Within PBE, InGaSc2O6 [Cm, monoclinic] is found to have an avg. distance from Sc to its 4 NNs of 2.078 Å. InScAlN3 [Cm, monoclinic] was studied in PBE, where its avg. distance from Sc to its 4 NNs equals 2.112 Å. In2Sc3AlN6 [Cm, monoclinic] was studied in PBEsol, where its avg. distance from Sc to its 4 NNs equals 2.098 Å. Ga2ScAlO6 [P1] was studied in PBEsol, where its avg. distance from Sc to its 4 NNs equals 2.004 Å.